Relaxed structures from a DFT study of SiBrN(CH3)2 adsorbed on Si/Ti-terminated C54-TiSi2(131) (axes a < b < c)

They can include metastable forms and reference structures, such as a clean host or a free molecule. Learned potentials proposed many of the starting structures, and made any amorphous part.

A slab (BrC2H6NSi49Ti24), relaxed in rev-vdW-DF2 with the first 36 atoms held:
83
Lattice="11.2998 0 0 -0.3276 9.7828 0 0 0 25" pbc="T T F"
Ti 2.534 0.134 6.02
Si -0.004 1.211 6
Si 8.731 2.317 6.04
Ti 6.192 3.394 6.02
Si 3.653 4.472 6
Si 1.088 5.578 6.04
Ti 9.849 6.655 6.02
Si 7.311 7.733 6
Si 4.746 8.839 6.04
Si 6.667 0.95 6.575
Si 4.103 2.057 6.615
Ti 1.564 3.134 6.596
Si 10.325 4.211 6.575
Si 7.76 5.317 6.615
Ti 5.221 6.395 6.596
Si 2.682 7.472 6.575
Si 0.117 8.578 6.615
Ti 8.879 9.656 6.596
Si 4.083 0.167 8.302
Si 1.518 1.274 8.342
Ti 10.279 2.351 8.322
Si 7.74 3.428 8.302
Si 5.175 4.535 8.342
Ti 2.636 5.612 8.322
Si 0.098 6.689 8.302
Si 8.832 7.796 8.342
Ti 6.294 8.873 8.322
Si 8.189 1.013 8.918
Ti 5.651 2.09 8.898
Si 3.112 3.168 8.878
Si 0.547 4.274 8.918
Ti 9.308 5.351 8.898
Si 6.769 6.428 8.878
Si 4.204 7.535 8.918
Ti 1.666 8.612 8.898
Si 10.427 9.69 8.878
Si 0.525 2.376 10.622
Si 4.168 5.645 10.619
Si 7.834 8.915 10.628
Si 5.605 0.252 10.681
Ti 3.059 1.315 10.658
Si 9.256 3.517 10.673
Ti 6.696 4.59 10.66
Si 1.617 6.772 10.675
Ti 10.362 7.846 10.674
Si 7.229 2.149 11.187
Ti 2.085 4.299 11.226
Si 10.855 5.414 11.203
Ti 5.742 7.559 11.205
Si 3.24 8.661 11.18
Ti 9.728 1.04 11.255
Si 4.605 3.258 11.272
Si 8.265 6.524 11.269
Si 0.631 9.773 11.284
Ti 7.138 0.279 12.898
Si 4.676 1.274 12.891
Si 2.006 2.442 12.949
Ti 10.793 3.519 12.886
Si 8.301 4.573 12.864
Ti 3.168 6.799 12.886
Si 0.677 7.79 12.915
Si 5.657 5.731 12.97
Si 9.286 8.964 12.975
Ti 6.194 3.268 13.437
Ti 2.229 9.762 13.446
Si 0.051 0.991 13.474
Si 8.664 2.185 13.505
Si 3.668 4.288 13.459
Si 1.181 5.371 13.485
Si 7.252 7.58 13.481
Si 4.763 8.634 13.53
Ti 9.841 6.514 13.566
Si 11.014 4.38 15.169
N 10.125 5.92 15.676
H 8.314 4.813 15.862
H 0.539 7.15 15.961
C 8.868 5.595 16.402
C 10.875 6.946 16.446
H 8.229 6.49 16.465
H 10.289 7.878 16.491
Br 0.702 3.69 17.122
H 9.097 5.239 17.421
H 11.063 6.59 17.473

A slab (BrC2H6NSi49Ti24), relaxed in rev-vdW-DF2 with the first 36 atoms held:
83
Lattice="11.2998 0 0 -0.3276 9.7828 0 0 0 25" pbc="T T F"
Ti 2.534 0.134 6.02
Si -0.004 1.211 6
Si 8.731 2.317 6.04
Ti 6.192 3.394 6.02
Si 3.653 4.472 6
Si 1.088 5.578 6.04
Ti 9.849 6.655 6.02
Si 7.311 7.733 6
Si 4.746 8.839 6.04
Si 6.667 0.95 6.575
Si 4.103 2.057 6.615
Ti 1.564 3.134 6.596
Si 10.325 4.211 6.575
Si 7.76 5.317 6.615
Ti 5.221 6.395 6.596
Si 2.682 7.472 6.575
Si 0.117 8.578 6.615
Ti 8.879 9.656 6.596
Si 4.083 0.167 8.302
Si 1.518 1.274 8.342
Ti 10.279 2.351 8.322
Si 7.74 3.428 8.302
Si 5.175 4.535 8.342
Ti 2.636 5.612 8.322
Si 0.098 6.689 8.302
Si 8.832 7.796 8.342
Ti 6.294 8.873 8.322
Si 8.189 1.013 8.918
Ti 5.651 2.09 8.898
Si 3.112 3.168 8.878
Si 0.547 4.274 8.918
Ti 9.308 5.351 8.898
Si 6.769 6.428 8.878
Si 4.204 7.535 8.918
Ti 1.666 8.612 8.898
Si 10.427 9.69 8.878
Si 0.513 2.391 10.624
Si 4.191 5.63 10.597
Si 1.654 6.736 10.603
Si 7.802 8.916 10.596
Si 5.586 0.266 10.689
Ti 3.05 1.332 10.662
Si 9.25 3.531 10.705
Ti 6.707 4.595 10.675
Ti 10.366 7.859 10.723
Si 7.223 2.155 11.179
Ti 2.101 4.289 11.199
Si 10.888 5.413 11.212
Ti 5.727 7.564 11.204
Si 3.239 8.665 11.176
Ti 9.726 1.038 11.252
Si 4.611 3.257 11.277
Si 8.252 6.532 11.307
Si 0.651 9.768 11.279
Ti 3.181 6.753 12.829
Si 0.789 7.69 12.815
Ti 7.089 0.295 12.889
Si 4.642 1.276 12.915
Ti 10.775 3.589 12.926
Si 8.313 4.584 12.907
Si 9.081 8.925 12.898
Si 1.986 2.478 13.021
Si 5.659 5.712 12.972
Si 11.225 1.177 13.441
Si 8.668 2.163 13.511
Ti 6.195 3.256 13.458
Si 3.635 4.284 13.5
Si 4.715 8.627 13.506
Si 1.211 5.285 13.558
Ti 9.884 6.599 13.643
Si 7.111 7.602 13.569
Ti 2.186 9.719 13.569
Si -0.176 8.942 14.589
N 1.337 9.26 15.609
H 1.846 7.196 15.715
H 1.187 1.52 15.996
Br 9.71 6.085 16.043
C 1.883 8.095 16.345
C 1.658 0.663 16.497
H 2.932 8.289 16.615
H 2.695 0.931 16.758
H 1.297 7.91 17.261
H 1.106 0.449 17.428

A slab (BrC2H6NSi49Ti24), relaxed in rev-vdW-DF2 with the first 36 atoms held:
83
Lattice="11.2998 0 0 -0.3276 9.7828 0 0 0 25" pbc="T T F"
Ti 2.534 0.134 6.02
Si -0.004 1.211 6
Si 8.731 2.317 6.04
Ti 6.192 3.394 6.02
Si 3.653 4.472 6
Si 1.088 5.578 6.04
Ti 9.849 6.655 6.02
Si 7.311 7.733 6
Si 4.746 8.839 6.04
Si 6.667 0.95 6.575
Si 4.103 2.057 6.615
Ti 1.564 3.134 6.596
Si 10.325 4.211 6.575
Si 7.76 5.317 6.615
Ti 5.221 6.395 6.596
Si 2.682 7.472 6.575
Si 0.117 8.578 6.615
Ti 8.879 9.656 6.596
Si 4.083 0.167 8.302
Si 1.518 1.274 8.342
Ti 10.279 2.351 8.322
Si 7.74 3.428 8.302
Si 5.175 4.535 8.342
Ti 2.636 5.612 8.322
Si 0.098 6.689 8.302
Si 8.832 7.796 8.342
Ti 6.294 8.873 8.322
Si 8.189 1.013 8.918
Ti 5.651 2.09 8.898
Si 3.112 3.168 8.878
Si 0.547 4.274 8.918
Ti 9.308 5.351 8.898
Si 6.769 6.428 8.878
Si 4.204 7.535 8.918
Ti 1.666 8.612 8.898
Si 10.427 9.69 8.878
Si 0.533 2.369 10.597
Si 9.296 3.475 10.603
Si 4.144 5.655 10.596
Si 7.827 8.913 10.624
Si 5.592 0.27 10.705
Ti 3.049 1.334 10.675
Ti 6.708 4.598 10.724
Si 1.6 6.788 10.689
Ti 10.364 7.854 10.662
Ti 9.743 1.027 11.199
Si 7.23 2.152 11.211
Ti 2.069 4.303 11.204
Si 10.881 5.404 11.176
Si 3.237 8.677 11.178
Si 4.594 3.27 11.307
Si 8.293 6.507 11.279
Ti 5.741 7.56 11.252
Si 0.625 9.779 11.277
Ti 10.823 3.492 12.829
Si 8.431 4.428 12.815
Ti 7.117 0.328 12.925
Si 4.655 1.323 12.907
Si 5.423 5.665 12.899
Ti 3.103 6.816 12.889
Si 0.656 7.797 12.915
Si 2 2.451 12.972
Si 9.3 9 13.021
Si 7.24 7.7 13.441
Si -0.023 1.023 13.5
Si 1.056 5.366 13.507
Si 4.682 8.684 13.51
Ti 2.209 9.778 13.458
Si 8.852 2.024 13.558
Ti 6.226 3.338 13.643
Si 3.453 4.341 13.57
Ti 9.827 6.457 13.57
Si 7.465 5.681 14.586
N 8.973 5.996 15.61
H 9.478 3.93 15.716
Br 6.057 2.834 16.045
H 8.497 8.039 16
C 9.515 4.829 16.346
C 8.966 7.181 16.5
H 10.565 5.021 16.619
H 10.003 7.446 16.765
H 8.928 4.644 17.262
H 8.411 6.965 17.43

A slab (BrC2H6NSi49Ti24), relaxed in rev-vdW-DF2 with the first 36 atoms held:
83
Lattice="11.2998 0 0 -0.3276 9.7828 0 0 0 25" pbc="T T F"
Ti 2.534 0.134 6.02
Si -0.004 1.211 6
Si 8.731 2.317 6.04
Ti 6.192 3.394 6.02
Si 3.653 4.472 6
Si 1.088 5.578 6.04
Ti 9.849 6.655 6.02
Si 7.311 7.733 6
Si 4.746 8.839 6.04
Si 6.667 0.95 6.575
Si 4.103 2.057 6.615
Ti 1.564 3.134 6.596
Si 10.325 4.211 6.575
Si 7.76 5.317 6.615
Ti 5.221 6.395 6.596
Si 2.682 7.472 6.575
Si 0.117 8.578 6.615
Ti 8.879 9.656 6.596
Si 4.083 0.167 8.302
Si 1.518 1.274 8.342
Ti 10.279 2.351 8.322
Si 7.74 3.428 8.302
Si 5.175 4.535 8.342
Ti 2.636 5.612 8.322
Si 0.098 6.689 8.302
Si 8.832 7.796 8.342
Ti 6.294 8.873 8.322
Si 8.189 1.013 8.918
Ti 5.651 2.09 8.898
Si 3.112 3.168 8.878
Si 0.547 4.274 8.918
Ti 9.308 5.351 8.898
Si 6.769 6.428 8.878
Si 4.204 7.535 8.918
Ti 1.666 8.612 8.898
Si 10.427 9.69 8.878
Si 0.518 2.391 10.624
Si 4.171 5.658 10.61
Si 7.841 8.909 10.648
Si 5.627 0.241 10.681
Ti 3.041 1.335 10.659
Si 9.252 3.511 10.682
Ti 6.708 4.587 10.669
Si 1.602 6.784 10.687
Ti 10.366 7.855 10.684
Ti 9.75 1.038 11.182
Si 7.215 2.134 11.213
Si 4.614 3.275 11.247
Ti 2.082 4.308 11.177
Si 10.88 5.405 11.177
Ti 5.759 7.544 11.201
Si 3.235 8.671 11.181
Si 0.96 0.006 11.3
Si 8.271 6.514 11.29
Si 4.633 1.337 12.801
Ti 10.782 3.537 12.884
Si 8.331 4.531 12.926
Ti 3.131 6.787 12.872
Si 0.697 7.828 12.919
Ti 7.098 0.271 13.001
Si 1.949 2.486 12.966
Si 5.615 5.73 12.973
Si 9.295 9.012 12.987
Si 3.56 4.313 13.409
Ti 9.869 6.524 13.445
Si 4.724 8.586 13.414
Si 11.253 1.052 13.508
Si 8.787 2.068 13.473
Ti 6.168 3.283 13.524
Si 1.101 5.355 13.527
Si 7.344 7.51 13.465
Ti 2.58 0.03 13.551
Si 5.761 1.103 15.027
N 5.973 2.8 15.721
H 3.929 3.371 15.936
Br 3.502 0.516 16.004
H 8.031 2.344 16.079
C 4.889 3.503 16.446
C 7.228 2.959 16.504
H 7.544 4.015 16.48
H 5.12 4.58 16.49
H 4.806 3.113 17.476
H 7.061 2.658 17.553

A slab (BrC2H6NSi49Ti24), relaxed in rev-vdW-DF2 with the first 36 atoms held:
83
Lattice="11.2998 0 0 -0.3276 9.7828 0 0 0 25" pbc="T T F"
Ti 2.534 0.134 6.02
Si -0.004 1.211 6
Si 8.731 2.317 6.04
Ti 6.192 3.394 6.02
Si 3.653 4.472 6
Si 1.088 5.578 6.04
Ti 9.849 6.655 6.02
Si 7.311 7.733 6
Si 4.746 8.839 6.04
Si 6.667 0.95 6.575
Si 4.103 2.057 6.615
Ti 1.564 3.134 6.596
Si 10.325 4.211 6.575
Si 7.76 5.317 6.615
Ti 5.221 6.395 6.596
Si 2.682 7.472 6.575
Si 0.117 8.578 6.615
Ti 8.879 9.656 6.596
Si 4.083 0.167 8.302
Si 1.518 1.274 8.342
Ti 10.279 2.351 8.322
Si 7.74 3.428 8.302
Si 5.175 4.535 8.342
Ti 2.636 5.612 8.322
Si 0.098 6.689 8.302
Si 8.832 7.796 8.342
Ti 6.294 8.873 8.322
Si 8.189 1.013 8.918
Ti 5.651 2.09 8.898
Si 3.112 3.168 8.878
Si 0.547 4.274 8.918
Ti 9.308 5.351 8.898
Si 6.769 6.428 8.878
Si 4.204 7.535 8.918
Ti 1.666 8.612 8.898
Si 10.427 9.69 8.878
Ti 3.067 1.31 10.643
Si 0.531 2.374 10.621
Si 4.167 5.645 10.618
Si 7.84 8.917 10.634
Si 5.609 0.252 10.68
Si 9.241 3.518 10.67
Ti 6.696 4.596 10.665
Si 1.617 6.775 10.681
Ti 10.363 7.846 10.678
Si 7.224 2.152 11.186
Ti 2.087 4.296 11.212
Si 10.858 5.412 11.192
Ti 5.738 7.56 11.185
Si 3.244 8.659 11.176
Ti 9.732 1.049 11.277
Si 4.604 3.258 11.266
Si 8.268 6.524 11.271
Si 0.642 9.766 11.275
Ti 7.136 0.278 12.897
Si 4.679 1.271 12.884
Si 2.017 2.438 12.941
Ti 10.795 3.505 12.864
Si 8.287 4.596 12.9
Ti 3.161 6.797 12.879
Si 0.68 7.783 12.929
Si 5.65 5.744 12.979
Si 9.281 8.956 12.965
Ti 6.183 3.275 13.438
Si 3.653 4.286 13.443
Ti 2.233 9.758 13.441
Si 0.084 0.973 13.473
Si 8.621 2.214 13.484
Si 1.193 5.35 13.489
Si 7.214 7.588 13.465
Si 4.772 8.62 13.524
Ti 9.844 6.519 13.618
Si 0.036 3.941 15.117
Br 9.866 6.703 16.049
H 2.287 5.102 16.491
N 0.577 3.895 16.729
H 10.233 2.673 17.254
C 1.648 4.709 17.292
C 11.011 3.283 17.736
H 1.235 5.559 17.865
H 2.266 4.097 17.972
H 0.303 2.629 18.397
H 10.516 4.054 18.354

A slab (BrC2H6NSi49Ti24), relaxed in rev-vdW-DF2 with the first 36 atoms held:
83
Lattice="11.2998 0 0 -0.3276 9.7828 0 0 0 25" pbc="T T F"
Ti 2.534 0.134 6.02
Si -0.004 1.211 6
Si 8.731 2.317 6.04
Ti 6.192 3.394 6.02
Si 3.653 4.472 6
Si 1.088 5.578 6.04
Ti 9.849 6.655 6.02
Si 7.311 7.733 6
Si 4.746 8.839 6.04
Si 6.667 0.95 6.575
Si 4.103 2.057 6.615
Ti 1.564 3.134 6.596
Si 10.325 4.211 6.575
Si 7.76 5.317 6.615
Ti 5.221 6.395 6.596
Si 2.682 7.472 6.575
Si 0.117 8.578 6.615
Ti 8.879 9.656 6.596
Si 4.083 0.167 8.302
Si 1.518 1.274 8.342
Ti 10.279 2.351 8.322
Si 7.74 3.428 8.302
Si 5.175 4.535 8.342
Ti 2.636 5.612 8.322
Si 0.098 6.689 8.302
Si 8.832 7.796 8.342
Ti 6.294 8.873 8.322
Si 8.189 1.013 8.918
Ti 5.651 2.09 8.898
Si 3.112 3.168 8.878
Si 0.547 4.274 8.918
Ti 9.308 5.351 8.898
Si 6.769 6.428 8.878
Si 4.204 7.535 8.918
Ti 1.666 8.612 8.898
Si 10.427 9.69 8.878
Si 0.53 2.365 10.598
Si 9.3 3.468 10.591
Si 4.147 5.658 10.578
Si 7.828 8.912 10.632
Si 5.593 0.277 10.705
Ti 3.046 1.332 10.687
Ti 6.704 4.595 10.69
Si 1.602 6.786 10.689
Ti 10.362 7.848 10.669
Ti 9.733 1.03 11.226
Si 7.225 2.166 11.207
Ti 2.085 4.296 11.195
Si 10.89 5.398 11.183
Ti 5.744 7.569 11.224
Si 3.237 8.675 11.168
Si 4.605 3.269 11.285
Si 8.277 6.516 11.324
Si 0.62 9.772 11.279
Ti 10.829 3.485 12.843
Si 8.464 4.412 12.806
Ti 7.121 0.331 12.907
Si 5.466 5.709 12.895
Ti 3.112 6.81 12.877
Si 0.672 7.787 12.899
Si 4.679 1.343 12.976
Si 1.975 2.453 12.963
Si 9.312 8.973 13.01
Ti 2.213 9.781 13.446
Si -0.03 1.018 13.517
Si 3.526 4.317 13.515
Si 1.097 5.326 13.498
Si 7.202 7.746 13.52
Si 4.688 8.682 13.487
Si 8.814 2.054 13.577
Ti 6.235 3.364 13.562
Ti 9.848 6.472 13.617
Si 7.33 5.607 14.46
N 6.74 4.453 15.7
H 4.877 5.468 15.893
H 8.628 3.517 15.999
Br 9.826 6.596 16.087
C 5.569 4.873 16.503
C 7.712 3.742 16.559
H 7.266 2.795 16.904
H 5.034 3.983 16.872
H 7.977 4.357 17.435
H 5.894 5.476 17.368
